Relaxed structures from a DFT study of Sn on In's site at the P core of the 90° Shockley partial in InP (F-43m)

They can include metastable forms and reference structures, such as a clean host or a free molecule. Learned potentials proposed many of the starting structures, and made any amorphous part.

The defect in the dipole's cell (In287P288Sn, net moment 1 μB), relaxed in r2SCAN:
576
Lattice="20.4103 -20.5032 0.021 22.9027 20.5032 -0.0398 0 0 16.707" pbc="T T T"
P 21.222 -17.519 0.017
In 23.622 -16.658 0.017
P 16.276 -14.104 0.02
In 18.7 -13.243 0.016
P 11.42 -10.681 0.03
P 18.671 -10.682 0.009
In 21.087 -9.826 0.004
P 21.132 -7.266 0.001
In 30.68 -6.462 0.011
In 8.953 -6.37 0.022
P 37.662 -3.907 0.024
P 8.854 -3.815 0.021
In 3.968 -2.98 0.014
In 1.122 0.433 0.013
In 8.19 0.404 0.038
P 36.897 2.915 0.011
In 39.329 3.845 -0.012
In 17.378 3.904 -0.01
P 17.442 6.448 -0.001
P 24.6 6.42 -0.011
P 31.883 6.359 0.038
In 34.309 7.237 0.007
In 19.831 7.288 -0.01
In 27.021 7.264 -0.004
P 12.647 9.792 -0.021
P 19.839 9.84 0
P 27.054 9.826 -0.005
In 15.037 10.636 0.025
In 22.235 10.695 -0.01
In 29.473 10.683 0.01
P 29.441 13.245 -0.009
P 22.183 13.254 -0.012
In 17.374 14.039 0.005
In 24.589 14.104 -0.017
P 24.458 16.661 -0.029
In 19.61 17.483 -0.015
P 3.54 -0.442 0.074
In 31.868 3.781 0.104
P 14.993 13.186 0.078
In 33.1 -3.078 0.219
In 14.546 0.595 0.194
P 33.77 -0.655 0.725
In 12.057 0.595 1.464
P 12.754 -3.722 1.931
P 35.99 -0.51 1.914
In 12.673 -6.3 2.034
P 29.995 -0.505 2
P 22.947 -0.427 2.049
In 25.39 0.443 1.977
P 11.428 3.039 2.014
In 6.76 3.896 2.035
In 13.789 3.943 2.044
In 9.069 7.282 2.028
P 22.849 20.058 2.047
P 17.632 -17.503 2.118
In 20.047 -16.645 2.111
P 19.915 -14.094 2.102
P 27.086 -14.061 2.067
In 15.03 -13.275 2.113
In 22.323 -13.241 2.096
P 15.035 -10.695 2.099
P 22.283 -10.685 2.09
P 29.452 -10.679 2.072
In 31.863 -9.893 2.082
In 10.216 -9.769 2.121
In 17.462 -9.827 2.1
In 24.683 -9.824 2.087
P 31.85 -7.354 2.082
P 17.515 -7.26 2.101
P 24.712 -7.27 2.082
P 10.232 -7.182 2.108
In 19.941 -6.405 2.091
In 27.112 -6.428 2.078
P 27.209 -3.871 2.067
P 5.224 -3.817 2.114
P 20.096 -3.844 2.093
In 22.52 -2.967 2.072
In 29.603 -3.047 2.076
In 36.506 -3.035 2.117
In 7.649 -2.916 2.147
In 15.28 -2.929 2.058
P 15.906 -0.442 2.114
In 4.791 0.431 2.139
In 18.278 0.427 2.101
In 40.864 0.457 2.09
P 4.396 2.976 2.079
P 18.508 2.984 2.077
P 25.71 2.991 2.053
In 35.541 3.677 2.136
In 28.166 3.818 2.061
In 20.899 3.857 2.076
P 35.515 6.285 2.075
P 21.004 6.415 2.08
P 28.244 6.388 2.077
P 13.842 6.477 2.077
In 30.677 7.236 2.133
In 16.245 7.269 2.087
In 23.405 7.282 2.079
P 16.243 9.815 2.107
P 23.436 9.842 2.081
P 30.707 9.818 2.098
In 18.632 10.67 2.09
In 25.847 10.698 2.082
P 18.581 13.225 2.094
P 25.812 13.26 2.076
In 20.968 14.09 2.077
In 28.229 14.126 2.082
P 20.836 16.65 2.066
In 23.227 17.509 2.057
In 34.222 -6.493 2.209
P 33.031 2.856 2.232
P 34.159 -3.951 2.348
P 7.242 -0.378 2.257
In 32.329 0.374 2.558
P 12.321 -0.42 3.855
In 28.812 0.427 4.038
In 37.263 0.432 4.026
P 30.641 -4.07 4.144
In 11.646 -2.885 4.09
P 26.429 -0.44 4.126
P 14.925 2.973 4.117
P 7.878 3.104 4.146
In 10.269 3.938 4.113
In 24.505 3.858 4.145
P 10.259 6.481 4.118
P 21.232 -17.52 4.197
In 23.634 -16.662 4.192
P 16.289 -14.091 4.195
P 23.509 -14.108 4.184
In 25.905 -13.252 4.173
In 18.709 -13.238 4.19
P 11.423 -10.691 4.198
P 18.68 -10.681 4.183
P 25.854 -10.7 4.172
In 28.252 -9.874 4.164
In 13.834 -9.771 4.177
In 21.094 -9.827 4.179
P 21.137 -7.27 4.174
P 28.247 -7.332 4.166
P 13.86 -7.187 4.155
In 30.658 -6.592 4.174
In 16.309 -6.366 4.184
In 23.541 -6.402 4.169
In 9.032 -6.239 4.198
P 37.705 -3.879 4.194
P 16.429 -3.803 4.189
P 23.678 -3.846 4.162
P 9.067 -3.634 4.204
In 3.94 -2.991 4.192
In 18.896 -2.964 4.174
In 26.082 -2.987 4.154
P 3.542 -0.448 4.18
P 19.36 -0.433 4.229
P 39.703 -0.441 4.154
In 1.139 0.432 4.164
In 14.717 0.4 4.191
In 21.788 0.439 4.166
P 29.356 2.944 4.174
P 22.087 2.99 4.158
P 36.884 2.97 4.193
In 17.312 3.833 4.157
In 39.302 3.859 4.163
P 31.883 6.337 4.238
P 17.408 6.393 4.173
P 24.616 6.421 4.159
In 34.313 7.222 4.168
In 12.656 7.291 4.164
In 19.802 7.254 4.167
In 27.035 7.281 4.16
P 12.643 9.831 4.167
P 19.826 9.812 4.173
P 27.08 9.85 4.164
In 15.048 10.63 4.2
In 22.221 10.68 4.168
In 29.502 10.732 4.176
P 15.023 13.171 4.245
P 22.172 13.239 4.165
P 29.509 13.313 4.164
In 17.389 14.068 4.184
In 24.576 14.094 4.162
P 24.437 16.65 4.151
In 19.657 17.518 4.162
In 31.856 3.751 4.318
In 32.93 -3.118 4.444
In 8.364 0.586 4.386
P 32.261 -0.628 5.077
In 10.849 0.587 5.655
P 30.188 -0.633 5.924
P 36.173 -0.481 6.136
P 27.194 -3.894 6.249
In 29.589 -3.124 6.217
In 40.903 0.447 6.225
In 25.342 0.464 6.236
P 11.434 3.036 6.176
P 18.485 2.979 6.249
P 25.689 3.007 6.245
In 20.889 3.844 6.242
In 13.824 3.857 6.22
In 28.128 3.86 6.232
P 13.837 6.414 6.233
In 9.069 7.276 6.219
In 23.402 7.269 6.246
P 25.802 13.243 6.248
In 28.217 14.104 6.245
P 20.848 16.645 6.249
In 23.235 17.519 6.247
P 22.91 20.072 6.238
P 17.618 -17.51 6.291
In 20.032 -16.652 6.287
P 19.911 -14.097 6.28
P 27.085 -14.067 6.275
In 15.074 -13.218 6.281
In 22.32 -13.246 6.274
P 15.054 -10.653 6.264
P 22.281 -10.689 6.269
P 29.451 -10.68 6.256
In 31.855 -9.875 6.281
In 10.219 -9.772 6.284
In 17.48 -9.811 6.269
In 24.68 -9.827 6.258
P 17.528 -7.253 6.259
P 24.707 -7.273 6.258
P 31.847 -7.334 6.286
P 10.232 -7.185 6.283
In 19.951 -6.402 6.261
In 27.11 -6.448 6.256
In 12.671 -6.301 6.267
P 5.202 -3.846 6.271
P 20.099 -3.847 6.252
P 12.741 -3.718 6.272
In 22.521 -2.975 6.251
In 36.515 -3.03 6.273
In 7.615 -2.924 6.27
In 15.247 -2.912 6.3
P 6.995 -0.436 6.318
P 22.94 -0.436 6.256
In 4.627 0.423 6.306
In 18.119 0.434 6.303
P 4.385 2.981 6.267
In 35.65 3.848 6.296
In 6.76 3.886 6.262
P 20.999 6.405 6.253
P 28.233 6.418 6.257
P 35.56 6.407 6.266
In 16.229 7.25 6.262
In 30.667 7.263 6.299
P 16.24 9.801 6.284
P 23.432 9.83 6.254
P 30.702 9.837 6.27
In 18.631 10.657 6.26
In 25.844 10.683 6.252
P 18.59 13.21 6.26
In 20.974 14.088 6.258
In 34.237 -6.517 6.351
P 34.195 -3.972 6.45
P 15.659 -0.376 6.415
P 33.23 2.935 6.417
In 33.871 0.455 6.77
P 10.575 -0.438 8.031
P 26.632 -0.43 8.242
In 29.117 0.437 8.154
In 37.364 0.4 8.198
In 25.9 -13.2 8.348
P 25.874 -10.651 8.348
In 28.279 -9.82 8.341
P 28.303 -7.265 8.346
P 13.893 -7.229 8.332
In 23.545 -6.398 8.348
P 30.784 -3.866 8.342
P 16.481 -3.841 8.345
P 23.691 -3.836 8.34
In 18.925 -2.983 8.347
In 26.097 -2.959 8.326
In 11.271 -2.906 8.263
P 39.755 -0.452 8.313
P 19.36 -0.45 8.341
In 21.76 0.446 8.324
P 7.935 2.979 8.327
P 22.07 2.994 8.337
P 29.392 2.978 8.295
P 15.004 3.106 8.332
In 10.296 3.891 8.276
In 17.378 3.903 8.343
In 24.487 3.869 8.331
In 39.298 3.858 8.344
P 10.256 6.439 8.299
P 17.441 6.447 8.35
P 24.598 6.424 8.343
In 12.657 7.247 8.32
In 19.831 7.288 8.343
In 27.02 7.268 8.348
P 12.648 9.789 8.331
P 27.053 9.829 8.348
In 22.236 10.692 8.345
P 22.185 13.248 8.347
P 29.44 13.247 8.343
In 17.39 14.031 8.347
In 24.59 14.102 8.341
P 24.462 16.657 8.334
In 19.641 17.495 8.336
P 21.228 -17.52 8.377
In 23.624 -16.656 8.373
P 16.283 -14.088 8.373
P 23.516 -14.097 8.363
In 18.705 -13.234 8.369
P 11.418 -10.668 8.382
P 18.676 -10.674 8.362
In 13.843 -9.798 8.358
In 21.092 -9.821 8.357
P 21.136 -7.261 8.354
In 8.953 -6.37 8.375
In 16.333 -6.394 8.352
In 30.703 -6.433 8.363
P 37.693 -3.924 8.352
P 8.852 -3.815 8.374
In 3.972 -2.982 8.374
P 3.559 -0.443 8.441
In 1.147 0.432 8.395
In 8.186 0.403 8.393
P 36.886 2.936 8.365
In 31.869 3.78 8.444
P 31.884 6.36 8.386
In 34.307 7.254 8.354
P 19.838 9.84 8.353
In 15.041 10.627 8.374
In 29.473 10.684 8.36
P 15.005 13.176 8.423
In 14.545 0.593 8.547
In 33.188 -3.087 8.608
P 33.94 -0.615 9.224
In 12.057 0.594 9.817
P 35.994 -0.625 10.128
P 12.753 -3.72 10.285
P 30.026 -0.497 10.319
In 25.384 0.447 10.33
P 27.085 -14.062 10.421
In 22.323 -13.24 10.449
P 22.286 -10.684 10.443
P 29.448 -10.683 10.425
In 31.858 -9.905 10.433
In 24.686 -9.821 10.44
P 31.841 -7.367 10.433
P 24.718 -7.266 10.434
In 19.942 -6.403 10.444
In 27.118 -6.423 10.428
In 12.673 -6.298 10.388
P 27.22 -3.864 10.413
P 20.095 -3.843 10.445
In 22.518 -2.966 10.423
In 29.616 -3.041 10.42
In 15.279 -2.927 10.412
P 22.943 -0.425 10.403
In 40.853 0.45 10.418
P 4.398 2.975 10.435
P 11.428 3.037 10.367
P 18.507 2.986 10.431
P 25.708 2.994 10.405
In 35.538 3.717 10.435
In 28.162 3.824 10.411
In 6.761 3.895 10.39
In 13.789 3.94 10.397
In 20.898 3.859 10.431
P 35.508 6.314 10.431
P 21.003 6.417 10.435
P 28.244 6.392 10.429
P 13.842 6.474 10.429
In 9.067 7.278 10.381
In 16.246 7.264 10.439
In 23.404 7.282 10.435
P 23.436 9.842 10.438
P 30.706 9.823 10.449
In 18.632 10.668 10.444
In 25.847 10.697 10.438
P 18.58 13.222 10.449
P 25.813 13.259 10.435
In 20.969 14.085 10.435
In 28.23 14.125 10.438
P 20.837 16.642 10.426
In 23.226 17.51 10.417
P 22.845 20.057 10.421
P 17.63 -17.506 10.461
In 20.042 -16.645 10.463
P 19.916 -14.093 10.454
In 15.029 -13.264 10.458
P 15.036 -10.686 10.453
In 10.216 -9.766 10.477
In 17.463 -9.823 10.452
P 17.515 -7.257 10.454
P 10.232 -7.18 10.462
P 5.226 -3.819 10.474
In 36.51 -3.14 10.452
In 7.65 -2.918 10.503
P 15.906 -0.441 10.469
In 4.797 0.43 10.507
In 18.277 0.429 10.457
In 30.676 7.243 10.477
P 16.244 9.81 10.459
In 34.223 -6.55 10.558
P 7.247 -0.379 10.616
P 33.027 2.886 10.584
P 34.165 -4.013 10.726
In 32.331 0.415 10.935
P 12.322 -0.42 12.209
In 11.647 -2.885 12.445
P 39.563 -0.444 12.433
In 28.825 0.423 12.366
In 37.095 0.425 12.393
P 21.234 -17.521 12.548
In 23.635 -16.661 12.546
P 16.277 -14.101 12.541
P 23.507 -14.108 12.538
In 25.903 -13.254 12.527
In 18.7 -13.245 12.539
P 18.676 -10.687 12.535
P 25.851 -10.702 12.526
In 28.249 -9.877 12.518
In 13.834 -9.77 12.533
In 21.09 -9.831 12.53
P 21.136 -7.273 12.526
P 28.242 -7.335 12.518
P 13.86 -7.186 12.51
In 30.655 -6.603 12.527
In 16.31 -6.365 12.538
In 23.54 -6.403 12.519
P 30.629 -4.079 12.492
P 16.43 -3.802 12.543
P 23.678 -3.847 12.51
In 18.897 -2.964 12.528
In 26.082 -2.986 12.498
P 3.534 -0.449 12.544
P 26.439 -0.44 12.468
In 1.129 0.431 12.529
In 14.718 0.401 12.546
In 21.79 0.439 12.522
P 29.352 2.945 12.522
P 14.925 2.973 12.471
P 22.088 2.991 12.512
P 36.852 2.966 12.509
P 7.879 3.102 12.499
In 17.312 3.834 12.512
In 39.29 3.846 12.493
In 10.27 3.936 12.466
In 24.505 3.857 12.5
P 17.408 6.394 12.529
P 24.617 6.42 12.514
P 10.258 6.477 12.471
In 34.312 7.227 12.528
In 12.655 7.285 12.517
In 19.801 7.256 12.523
In 27.036 7.279 12.515
P 12.641 9.824 12.519
P 19.824 9.814 12.53
P 27.081 9.848 12.519
In 22.22 10.681 12.526
In 29.503 10.731 12.531
P 22.17 13.24 12.527
P 29.511 13.312 12.519
In 17.384 14.051 12.543
In 24.575 14.093 12.519
P 24.435 16.65 12.511
In 19.631 17.517 12.5
P 11.423 -10.688 12.557
In 9.033 -6.24 12.554
P 37.688 -3.891 12.568
P 9.07 -3.635 12.56
In 3.939 -2.991 12.55
P 19.361 -0.432 12.583
P 31.877 6.357 12.59
In 15.049 10.611 12.556
P 15.022 13.15 12.603
In 8.369 0.585 12.743
In 31.838 3.781 12.659
In 32.919 -3.142 12.794
P 32.236 -0.647 13.377
In 10.853 0.587 14.011
P 30.178 -0.646 14.263
In 40.805 0.446 14.51
P 11.436 3.037 14.531
P 17.61 -17.51 14.622
In 20.033 -16.657 14.631
P 19.902 -14.103 14.631
P 27.083 -14.069 14.629
In 22.313 -13.251 14.626
In 15.072 -13.229 14.631
P 15.051 -10.663 14.617
P 22.274 -10.693 14.622
P 29.448 -10.685 14.609
In 31.852 -9.883 14.633
In 10.22 -9.773 14.643
In 17.478 -9.817 14.622
In 24.673 -9.832 14.611
P 17.527 -7.258 14.612
P 24.699 -7.279 14.611
P 31.838 -7.344 14.64
P 10.233 -7.186 14.639
In 27.101 -6.455 14.608
In 19.95 -6.405 14.613
In 12.672 -6.302 14.622
P 27.175 -3.9 14.596
P 5.205 -3.848 14.625
P 20.102 -3.85 14.604
P 12.743 -3.718 14.626
In 29.57 -3.139 14.565
In 36.486 -3.053 14.647
In 22.524 -2.977 14.603
In 7.617 -2.924 14.624
P 36.095 -0.476 14.575
P 22.95 -0.438 14.607
In 25.355 0.458 14.587
P 4.386 2.98 14.62
P 18.485 2.979 14.604
P 25.691 3.003 14.599
In 20.89 3.843 14.597
In 35.623 3.819 14.623
In 6.761 3.885 14.615
In 13.825 3.858 14.575
In 28.131 3.852 14.589
P 13.837 6.415 14.589
P 20.999 6.405 14.607
P 28.234 6.412 14.612
P 35.561 6.382 14.623
In 16.23 7.25 14.619
In 9.068 7.272 14.572
In 23.403 7.268 14.601
P 16.239 9.8 14.646
P 23.433 9.828 14.609
P 30.702 9.838 14.627
In 18.629 10.66 14.619
In 25.845 10.681 14.607
P 18.582 13.215 14.626
P 25.804 13.241 14.602
In 20.964 14.098 14.612
In 28.219 14.102 14.6
P 20.825 16.664 14.599
In 23.219 17.523 14.597
P 22.832 20.074 14.576
In 34.228 -6.531 14.702
In 15.248 -2.912 14.654
P 6.997 -0.436 14.673
In 4.631 0.423 14.66
In 18.12 0.433 14.658
In 30.664 7.265 14.659
P 34.168 -3.99 14.804
P 15.66 -0.376 14.77
P 33.198 2.954 14.756
In 33.704 0.462 15.138
P 10.578 -0.439 16.385
In 29.133 0.424 16.519
In 11.272 -2.906 16.617
P 26.64 -0.436 16.596
Sn 37.287 0.373 16.649
In 10.296 3.893 16.63
P 23.51 -14.101 16.715
In 25.895 -13.208 16.701
P 25.865 -10.661 16.701
In 13.843 -9.804 16.713
In 28.269 -9.835 16.695
P 28.282 -7.285 16.7
P 13.894 -7.235 16.686
In 16.333 -6.397 16.705
In 23.541 -6.401 16.702
P 30.724 -3.91 16.692
P 16.483 -3.844 16.698
P 23.688 -3.84 16.694
In 18.928 -2.986 16.7
In 26.096 -2.963 16.683
P 19.364 -0.452 16.694
P 39.703 -0.426 16.665
In 21.766 0.442 16.676
P 7.936 2.98 16.681
P 22.073 2.991 16.69
P 29.395 2.968 16.652
P 15.004 3.107 16.687
In 24.489 3.865 16.686
P 10.256 6.44 16.653
In 12.657 7.249 16.675
